Computed values

BaPbTi2O6 (I4mm), V substituting for Ti, 1 in 6 by PBEsol (remark: doubtful: the moment doesn't fit the electron count, so bands are partly filled on this k-mesh) → net magnetic moment of the simulation cell (spin only) 0.758 μ_B, largest local spin magnetic moment μ_spin 0.633 μ_B
TiSiC2 (P3m1), neutral Ti vacancy (site 1 of 3), 36-atom cell by PBEsol (remark: doubtful: the moment doesn't fit the electron count, so bands are partly filled on this k-mesh) → net magnetic moment of the simulation cell (spin only) 0.547 μ_B, largest local spin magnetic moment μ_spin 0.044 μ_B
CuBiSCl2 (Cmcm), As substituting for S, 1 in 6 by PBEsol+D3(BJ) (remark: doubtful) → net magnetic moment of the simulation cell (spin only) 0.368 μ_B, largest local spin magnetic moment μ_spin 0.071 μ_B
4H-Ge, In_Ge (site 1 of 2), In doping level: 12.5% by RPBE (remark: doubtful) → net magnetic moment of the simulation cell (spin only) 0.211 μ_B, largest local spin magnetic moment μ_spin 0.073 μ_B
cubic Hg1 Mn1 O3 (Pm-3m), V_Mn^{0}, 40-atom simulation cell by PBE → net magnetic moment of the simulation cell (spin only) 17.26 μ_B, largest local spin magnetic moment μ_spin 2.462 μ_B
rhombohedral Ga5 In1 N6 (R3), Ni_Ga (site 3 of 3), 1/10 substitution by RPBE → net magnetic moment of the simulation cell (spin only) 3 μ_B, largest local spin magnetic moment μ_spin 1.706 μ_B
Ag2GaAlSe4 (I-4), Cd substituting for Ga, 1 in 4 by PBEsol (remark: doubtful) → net magnetic moment of the simulation cell (spin only) 0.287 μ_B, largest local spin magnetic moment μ_spin 0.012 μ_B
triclinic Sb6 Se1 Te8 (P1), V_Sb^{0} (site 6 of 6), 30-atom simulation cell by HSE06 (remark: doubtful) → net magnetic moment of the simulation cell (spin only) 0.007 μ_B, largest local spin magnetic moment μ_spin 0.004 μ_B